DFT results

Crystal	Symmetry	Case	expt.	Theory	Remark	Result
VMn2Co	Fm-3m, no. 225	(110) facet, t_film = 4.0 Å	-	PBEsol+DMFT	-	largest persistent d-electron local moment in the paramagnet 3.191 Bohr magnetons; maximum equal-time d-shell moment 3.447 Bohr magnetons
Hf4FeSi	P4/mcc	(110) surface, 9.0 Å film	-	r2SCAN+rVV10	-	DOS near E_F (about ±0.2 eV) 0.927 states/eV per atom
SnTe5	P2/m, no. 10	(100) facet, t_film = 11.0 Å	-	r2SCAN+D3(BJ)-ATM	-	surface energy 0.37 J/m²
NiSi2	Fm-3m	-	-	optB88-vdW	-	DOS near E_F (about ±0.4 eV) 0.286 states/eV per atom
Sn5BiSe6	C2/m, no. 12	(010) facet, t_film = 12.4 Å	-	HSE12	-	calculated bandgap energy 0.00 eV
Zn2Sn2P2BiSb	P1, no. 1	-	-	PET-MAD-S 1.6 (machine-learned potential)	-	S-wave velocity of the polycrystalline material 2.244 km s⁻¹; Debye temperature derived from elastic moduli 246.8 K
ordered GaAs0.25Sb0.75	P-4m2, no. 115	neutral As vacancy (VAs), pure-element reservoirs, 32-atom supercell	-	PET-OMAD-S (machine-learned potential)	-	formation energy E_f 2.69 eV
YZn2Ga2	P4/nmm, no. 129	-	-	vdW-DF2	-	DOS near E_F (about ±0.4 eV) 0.268 states/eV per atom
La2CoNiO6	R-3, no. 148	Sn at the Ni position (SnNi), substituted fraction x = 1/4	-	r2SCAN+rVV10	-	calculated max. energy gap near E_F 0.373 eV; calculated electronic gap between occupied and empty levels 0.000 eV
Ba2CuPoO6	Fm-3m, no. 225	neutral Po vacancy (VPo), calculated in a cell of 40 atoms	-	r2SCAN	-	DOS near E_F (about ±0.4 eV) 0.652 states/eV per atom
Hf3Cr2N5	I4/mmm, no. 139	-	-	SevenNet-l3i5 (machine-learned potential)	-	heat of formation -1.21 eV per atom
K2FeO6I	Fm-3m	neutral He interstitial, 40-atom cell, from the pure elements	-	PBEsol	not the ground state	formation energy E_f 1.62 eV
dicopper tin trisulfide (Cu2SnS3)	Fdd2, no. 43	(010) facet, t_film = 11.4 Å	-	r2SCAN	-	CBM depth below vacuum 4.71 eV
Ga4NPAs2	Amm2, no. 38	neutral Ga vacancy (VGa) (next to 2 N), pure-element reservoirs, 32-atom supercell	-	SevenNet-0 (machine-learned potential)	-	formation energy E_f 0.68 eV
Rh2Co5RuNi4	Cm, no. 8	-	-	HSEsol	-	calculated bandgap energy 0.00 eV
Li9MgCo2O3	P-3m1, no. 164	-	-	vdW-DF2	doubtful: it includes the strain energy of another functional's geometry	Li3MgO–Li3CoO mixing energy (Pm-3m endmembers as reference) -20.21 meV per atom
ordered Cd0.5Hg0.5Te	I-42d, no. 122	(110) facet, t_film = 13.8 Å	-	r2SCAN+D3(BJ)-ATM	-	CBM depth below vacuum 4.22 eV
Nb4ZnAlC2	P-6m2, no. 187	Ta at the Nb position (TaNb) (site 1 of 2), substituted fraction x = 1/16	-	SevenNet-0 (machine-learned potential)	-	substitution energy E_sub -0.07 eV
Ti7WCu8	Amm2, no. 38	neutral Ti vacancy (VTi) (site 5 of 5), pure-element reservoirs, 32-atom supercell	-	OFR2	doubtful: it includes the strain energy of another functional's geometry	formation energy E_f 2.76 eV
PdAu6In2	C2/m, no. 12	(010) facet, t_film = 6.2 Å	-	SevenNet-l3i5 (machine-learned potential)	-	surface energy 0.75 J/m²
niobium disulfide (NbS2)	P-6m2, no. 187	sheet, 1-layer	bulk NbS2 (phase not stated): band gap = 0 eV (a metal, no gap)	HSEsol	-	calculated bandgap energy 0.00 eV
PdCuAsO	P4/nmm, no. 129	(100) facet, t_film = 5.8 Å	-	r2SCAN	-	DOS near E_F (about ±0.2 eV) 0.678 states/eV per atom
V7Fe6	R-3m, no. 166	(10-11) facet, t_film = 4.0 Å	-	r2SCAN	doubtful	E_vac − E_F 3.97 eV
ZrSc3N4	Pm-3m, no. 221	neutral Zr vacancy (VZr), calculated in a cell of 32 atoms	-	r2SCAN	-	DOS near E_F (about ±0.4 eV) 0.019 states/eV per atom